Simulation summary

amorphous-phase InGaZnO<sub>4</sub>, In atom (bonded to 5 O; to 6 O without the defect; 2.90 Å from the defect) at interstitial H (charge +1; as a hydroxyl; nearest metals Zn at 2.4 Å, In at 2.7 Å, In at 2.9 Å, Zn at 2.9 Å and In at 2.9 Å); DFT (r2SCAN) (remark: not checked against measurements; a learned potential made the glass; includes a lasting rearrangement of the glass; without the cell's charged background, about 0.2 eV higher per unit of positive charge; with the core hole its sign may differ); initial-state In 1s binding-energy shift (relative to its element's mean in the defect-free film): 0.38 eV; initial-state In 1s binding-energy shift (relative to the same atom without the defect): 0.24 eV